{"formula": "hexagonal close-packed Zr", "case": "neutral single vacancy (V_Zr), 36-atom simulation cell", "xc": "GGA-PBE", "D(E) averaged from about 0.4 eV below to about 0.4 eV above E_F [states/eV per atom]": 1.145}
{"formula": "CGe3Si4", "sg": "R3m, rhombohedral", "case": "with +3% equibiaxial strain applied parallel to (111)", "xc": "GFN1-xTB (tight binding)", "D(E) averaged from about 0.4 eV below to about 0.4 eV above E_F [states/eV per atom]": 0.167}
{"formula": "Co8NbTa2Ti", "sg": "P3m1, trigonal", "xc": "r²SCAN", "remark": "doubtful", "D(E) averaged from about 0.4 eV below to about 0.4 eV above E_F [states/eV per atom]": 1.264, "spin polarization ratio near the Fermi energy [%]": -20.49, "maximum site-projected spin moment [μB]": 1.443}
{"formula": "C2NbSi", "sg": "R3m, rhombohedral", "xc": "GGA-PBEsol", "D(E) averaged from about 0.4 eV below to about 0.4 eV above E_F [states/eV per atom]": 0.404}
{"formula": "Sb2SiZn", "sg": "R3m, rhombohedral", "xc": "AM05", "D(E) averaged from about 0.4 eV below to about 0.4 eV above E_F [states/eV per atom]": 0.223}
{"formula": "HfO4W", "sg": "P-1, triclinic", "case": "niobium substituting for tungsten (Nb_W), doped with 25% niobium", "xc": "vdW-DF-cx", "D(E) averaged from about 0.4 eV below to about 0.4 eV above E_F [states/eV per atom]": 0.473}
{"formula": "NaCl-type AsSc", "xc": "r²SCAN", "D(E) averaged from about 0.4 eV below to about 0.4 eV above E_F [states/eV per atom]": 0.113}
{"formula": "Ag2Mg", "sg": "Immm, orthorhombic", "case": "copper substituting for magnesium (Cu_Mg), substitution level 1/9", "xc": "LDA", "D(E) averaged from about 0.4 eV below to about 0.4 eV above E_F [states/eV per atom]": 0.279}
{"formula": "AgCu2Ni", "sg": "P21/m, monoclinic", "case": "lithium substituting for copper (Li_Cu) (next to 9 Cu and 3 Ni), doped with 25% lithium", "xc": "LDA", "D(E) averaged from about 0.4 eV below to about 0.4 eV above E_F [states/eV per atom]": 0.558}
{"formula": "GaTi2", "sg": "P63/mmc, hexagonal", "case": "zinc substituting for gallium (Zn_Ga), substitution level 1/12", "xc": "GGA-PBE", "D(E) averaged from about 0.4 eV below to about 0.4 eV above E_F [states/eV per atom]": 1.122}
{"formula": "ordered Sn0.25Ge0.375Si0.375", "sg": "Pm, monoclinic", "case": "neutral silicon interstitial (Si_i), 32-atom simulation cell", "xc": "GGA-PBE", "D(E) averaged from about 0.4 eV below to about 0.4 eV above E_F [states/eV per atom]": 0.133}
{"formula": "Cd2SSe", "sg": "R-3m", "case": "neutral Cd interstitial, 28-atom cell", "xc": "LDA", "D(E) averaged from about 0.4 eV below to about 0.4 eV above E_F [states/eV per atom]": 0.105}
{"formula": "PbTa3", "sg": "Pm-3n, cubic", "xc": "r²SCAN", "remark": "doubtful", "D(E) averaged from about 0.4 eV below to about 0.4 eV above E_F [states/eV per atom]": 0.812}
{"formula": "In2GaTe3", "sg": "P-3m1", "case": "Ge substituting for Ga, 1 in 4", "xc": "GGA-PBE", "D(E) averaged from about 0.4 eV below to about 0.4 eV above E_F [states/eV per atom]": 0.442}
{"formula": "GeHfSi", "sg": "F222, orthorhombic", "xc": "PW91", "D(E) averaged from about 0.4 eV below to about 0.4 eV above E_F [states/eV per atom]": 0.315}
{"formula": "B11 AgZr", "case": "indium substituting for silver (In_Ag), substitution level 1/16", "xc": "WC", "D(E) averaged from about 0.4 eV below to about 0.4 eV above E_F [states/eV per atom]": 0.560}
{"formula": "EuAu5", "sg": "P6/mmm", "xc": "r²SCAN", "remark": "doubtful", "D(E) averaged from about 0.4 eV below to about 0.4 eV above E_F [states/eV per atom]": 0.850, "spin polarization ratio near the Fermi energy [%]": 58.67}
{"formula": "AsBeGeP", "sg": "Pm, monoclinic", "xc": "WC", "D(E) averaged from about 0.4 eV below to about 0.4 eV above E_F [states/eV per atom]": 0.058}
{"formula": "B2Zr", "sg": "Cmmm, orthorhombic", "xc": "rev-vdW-DF2", "D(E) averaged from about 0.4 eV below to about 0.4 eV above E_F [states/eV per atom]": 0.096}
{"formula": "hcp Hf", "case": "neutral single vacancy (V_Hf), 36-atom simulation cell", "xc": "r²SCAN", "D(E) averaged from about 0.4 eV below to about 0.4 eV above E_F [states/eV per atom]": 0.809}
{"formula": "C14 CaMg2", "case": "neutral magnesium-site vacancy (V_Mg) (6-fold site), 36-atom simulation cell", "xc": "GGA-PBEsol", "D(E) averaged from about 0.4 eV below to about 0.4 eV above E_F [states/eV per atom]": 0.682}
{"formula": "CGeSiSn", "sg": "R3m, rhombohedral", "case": "phosphorus substituting for carbon (P_C), substitution level 1/7", "xc": "GGA-PBE", "remark": "doubtful", "D(E) averaged from about 0.4 eV below to about 0.4 eV above E_F [states/eV per atom]": 0.139}
{"formula": "ZrSi2", "sg": "Cmcm", "case": "Ge substituting for Si (next to 4 Si and 4 Zr), 12.5% Ge", "xc": "GGA-PBEsol", "remark": "doubtful: the k-mesh, or the interpolation on it, may be too coarse", "D(E) averaged from about 0.4 eV below to about 0.4 eV above E_F [states/eV per atom]": 0.262}
{"formula": "δ′-Ti2N", "sg": "I41/amd", "case": "B substituting for N, 1 in 10", "xc": "GGA-PBEsol", "D(E) averaged from about 0.4 eV below to about 0.4 eV above E_F [states/eV per atom]": 0.511}